RPBE gives an O vacancy near the interface of Si4O5N2 on Si(001) (0.3 Å into the amorphous Si4O5N2 from interface 1, total charge 0, reaction: Si-Si + HF → Si-F + H-Si) (remark: one path at one site in one model; the reactants have a lower arrangement; not checked against measurements) an energy of the initial state relative to the neutral site alone and HF in the gas of 1.25 eV. hybrid DFT (HSE06) gives regular Al-O bonding site near the all-amorphous interface of Al2O3 on In3GaZn2O8 (0.0 Å into the amorphous Al2O3 from interface 1, total charge 0, reaction: among the atoms of Al-O + HF, a step that breaks Zn-O, Zn-O, O-H, O-Al and Al-O and forms Ga-O, Zn-O, Zn-O, Zn-O, O-H and Al-O) (remark: one path at one site in one model; may include a change elsewhere in the stack; not checked against measurements) an energy of the initial state relative to the neutral site alone and HF in the gas of 0.10 eV and an energy of the final state relative to the neutral site alone and HF in the gas of -0.10 eV. RPBE predicts that a regular Al-O bond near the interface of Al2O3 on As-terminated In0.5Ga0.5As(001) (1.0 Å into the amorphous Al2O3 from interface 1, the upper As-terminated (001) face of In0.5Ga0.5As against Al2O3, total charge 0, reaction: Al-O + HF → Al-F + H-O) (remark: one path at one site in one model; the bonds that change differ from those named; not checked against measurements) has an energy of the initial state relative to the neutral site alone and HF in the gas of 0.27 eV, an energy of the transition state relative to the neutral site alone and HF in the gas of 1.46 eV and an energy of the final state relative to the neutral site alone and HF in the gas of 0.63 eV. RPBE gives regular Hf-O bonding site near the all-amorphous interface of HfO2 on InGa3Zn2O8 (1.6 Å into the amorphous HfO2 from interface 2, total charge 0, reaction: Hf-O + HF → Hf-F + H-O) (remark: one path at one site in one model; the start was held apart, and is no minimum; not checked against measurements) an energy of the initial state relative to the neutral site alone and HF in the gas of 1.50 eV. RPBE gives regular Hf-O bonding site near the all-amorphous interface of HfO2 on In2O3 (2.0 Å into the amorphous HfO2 from interface 1, total charge 0, reaction: among the atoms of Hf-O + HF, a step that breaks In-O, In-O, In-O, In-O, In-O, Hf-O, Hf-O, Hf-F, Hf-O, Hf-O and Hf-F and forms In-O, In-O, In-O, In-O, Hf-O, Hf-O, Hf-F, Hf-F, Hf-O and Hf-O) (remark: one path at one site in one model; may include a change elsewhere in the stack; not checked against measurements) an energy of the initial state relative to the neutral site alone and HF in the gas of 0.10 eV and an energy of the final state relative to the neutral site alone and HF in the gas of 0.51 eV. r2SCAN+rVV10 predicts that oxygen vacancy near the a-SiO2/a-InGaZnO4 interface (model 2) (1.8 Å into the amorphous SiO2 from interface 1, total charge 0, reaction: Si-Si + HF → Si-F + H-Si) (remark: one path at one site in one model; may include a change elsewhere in the stack; the reactants have a lower arrangement; not checked against measurements) has an energy of the initial state relative to the neutral site alone and HF in the gas of -0.47 eV. RPBE predicts that an ordinary Si-Si bond close to the interface of SiO2 with Si0.75Ge0.25(001) coherently strained to Si (1.6 Å into the Si0.75Ge0.25 from interface 1, total charge 0, reaction: Si-Si + HF → Si-F + H-Si) (remark: one path at one site in one model; not checked against measurements) has an energy of the initial state relative to the neutral site alone and HF in the gas of 0.15 eV and an energy of the transition state relative to the neutral site alone and HF in the gas of 2.08 eV. DFT (r2SCAN) predicts that regular Si-Si bond near the SiO2/Si(001) interface (0.2 Å into the amorphous SiO2 from interface 2, total charge 0, reaction: Si-Si + HF → Si-F + H-Si) (remark: one path at one site in one model; not checked against measurements) has an energy of the initial state relative to the neutral site alone and HF in the gas of 0.98 eV, an energy of the transition state relative to the neutral site alone and HF in the gas of 1.84 eV and an energy of the final state relative to the neutral site alone and HF in the gas of -0.28 eV. r2SCAN+rVV10 gives an O vacancy near the interface of amorphous SiO2 on monolayer MoS2 (2.5 Å into the amorphous SiO2 from interface 1, total charge 0, reaction: Si-Si + HF → Si-F + H-Si) (remark: one path at one site in one model; not checked against measurements) an energy of the initial state relative to the neutral site alone and HF in the gas of -0.51 eV, an energy of the transition state relative to the neutral site alone and HF in the gas of 0.45 eV and an energy of the final state relative to the neutral site alone and HF in the gas of -3.26 eV.